Within CCSD(T)//ωB97X-D3(BJ), the gas-phase EI fragmentation pathway SiHCl2 + e⁻ → SiCl2 + H⁺ + 2e⁻ (remark: not checked against measurements) is found to have a thermodynamic threshold energy at 0 K of 15.58 eV.
Within LDA on r2SCAN geometries, the coherent twin boundary on (111) in Ag in Fm-3m (under 3% compressive strain along the plane's normal, counting the work against that constant stress) (remark: not checked against measurements) is found to have a fault energy per unit area of 18.0 mJ/m².
A Zn atom (bonded to 4 O; to 5 O without the defect; 2.39 Å from the defect) at an O vacancy (charge 0; the missing O was bonded to 1 In and 2 Zn; nearest metals In at 1.2 Å, Zn at 2.3 Å, Zn at 2.4 Å, In at 3.0 Å and Zn at 3.1 Å) in amorphous In-Ga-Zn-O (In:Ga:Zn = 2:1:3) was studied in r²SCAN (remark: not checked against measurements; a learned potential made the glass; includes a lasting rearrangement of the glass; with the core hole its sign may differ), where its Zn 1s BE shift (initial state only) vs. mean Zn BE of the defect-free film equals 0.34 eV and its change in the atom's initial-state Zn 1s binding energy on introducing the defect equals 0.88 eV.
Within r2SCAN ΔSCF on r2SCAN+rVV10 geometries, a C atom (bonded to H, 2 C and Pt) of intact adsorbed Pt(MeCp)Me3 on bare TiN(100) (coverage 0.86 per nm²) (remark: its lab check passed, but had no case like this; partly dissociated, with a bond stretched by over 18%) is found to have a C 1s core-level binding energy relative to E_F (calibrated against one experimental peak) of 284.38 eV.
Within LDA, rutile-type TiO2 ((101) film at -3% biaxial strain, space group P21/c, the ideal rutile cell's axes, single domain at 0 K and fixed strain) (remark: the same calculation in r2SCAN+rVV10 missed its lab check; undoped rutile TiO2 comes out much too soft) is found to have an average static dielectric constant of 166, a static out-of-plane permittivity of 245, a static k-value in the a direction of 178, a static permittivity ε_b of 129 and a c-axis static dielectric constant of 191.
Within RPBE ΔSCF on r2SCAN+rVV10 geometries, a C atom (in CH3Al; bonded to 3 H and Al) of reacted AlHMe2 (split into CH3Al (on Mo), H (on Mo) and CH3 (on Mo)) on bare Mo(110) surface (adsorption density 0.89 nm⁻²) (remark: not checked against measurements; other products may be lower; a charge-transfer final state, so the main line may lie higher) is found to have a core-level C 1s binding-energy shift (relative to C bonded to 3 H and Al in gaseous AlHMe2, after adding the adsorbate-free surface's work function) of -1.80 eV.
C_Si in α-quartz silicon dioxide in P3_221 (charge -1, spin 1/2, about C1 symmetry, nucleus: O with 2 Si at 1.60 to 1.61 Å, 3.78 Å from the atom with the most spin) was studied in HSE06 (remark: this charge is never the stable one), where its isotropic ¹⁷O hyperfine constant A_iso equals -7.84 MHz, its ¹⁷O dipolar hyperfine coupling T (A∥ = a_iso + 2T) equals -0.61 MHz, its ¹⁷O quadrupole coupling constant equals -5.83 MHz, its EFG asymmetry parameter η equals 0.03, its spin-up minus spin-down electron count in the atom's Voronoi cell equals 0.004 electrons and its atomic s spin population ρ_s (PAW sphere) equals 0.001 electrons.
Within scalar-relativistic LDA, an isolated pair of neutral Fe and Rh atoms (lowest electronic state found, classical scattering by the repulsive part of the potential, by centre-of-mass energy) (remark: not checked against measurements) is found to have a diffusion cross-section Q⁽¹⁾ at E = 100 eV of 3.62 Å², a diffusion cross-section Q⁽¹⁾ at E = 300 eV of 2.37 Å², a diffusion cross-section Q⁽¹⁾ at E = 1000 eV of 1.36 Å² and a diffusion cross-section Q⁽¹⁾ at E = 3000 eV of 0.735 Å².
An O atom (bonded to 4 In; 2.73 Å from the defect) at an O vacancy holding one H (charge +1; as H on metal; the missing O was bonded to 3 In; nearest metals In at 1.9 Å, In at 2.2 Å, In at 2.8 Å, In at 3.3 Å and In at 3.6 Å) in amorphous In-Ga-Zn-O (In:Ga:Zn = 10:1:1) was studied in HSE06 on r2SCAN geometries (remark: such values missed their lab check; a learned potential made the glass), where its electric quadrupole coupling constant C_Q of the O-17 nucleus equals 2.44 MHz.
Within RPBE, the vacancy-mediated Y self-diffusion jump in hexagonal Al3Y in P6_3/mmc (jump distance 4.29 Å, fractional displacement (0.33, 0.67, 0.5)) (remark: not checked against measurements; may depend on the cell's size) is found to have a forward hop barrier of 4.15 eV.
Within ωB97M-V/C-PCM//B3LYP-D4, the wet-etch step in which aqueous H2O2 breaks the Al-O bond of the Al2O3 cluster model AlF2(H2O)-OAl(OH)2(H2O) while keeping its own O-O bond (3 added explicit waters, c(etchant) = 1 mol/L, via initial addition of the new group to the metal) (remark: this method missed its lab check; includes the metal's uptake of water; the metal may hold too few waters; forms with a further bridge, which can be much lower, were left out) is found to have a G(reactant complex) − G(separated reactants) at 25 °C of -22.5 kJ/mol, a ΔG of TS1 for Al-O bond formation at 25 °C with respect to the separate reactants of -15.6 kJ/mol, a Gibbs energy change at 25 °C from the separated reactants to the first intermediate (bond uncleaved, metal bearing a new group other than water) of -14.3 kJ/mol, a ΔG‡ of TS2 (2 H transfers) measured from the separated reactants at 25 °C of -0.5 kJ/mol, a relative free energy of the bond-intact second intermediate bearing a new non-aqua ligand on the metal (25 °C, sum of isolated reactants set to zero) of 1.9 kJ/mol and a free energy of the third transition state (Al-O bond breaking) with respect to the isolated reactants at 25 °C of 33.2 kJ/mol.
The reaction Ru(cymene)(chd) → C16H21Ru* + H* (by C-H scission; Ru(cymene)(chd) = (1,3-cyclohexadiene)(p-cymene)ruthenium) on clean TiSi2(001) with the C54 structure (in-plane cell area 1.57 nm², pressure of the gas 10 Pa) was studied in transition-state theory on r2SCAN+rVV10 (remark: this method missed its lab check on sticking probabilities; a higher saddle may lie on the way; the slab has a lower form), where its log10(k_rev/s⁻¹) at 250 °C equals 7.6 and its log10 of the reactive sticking probability at 250 °C equals 0.0.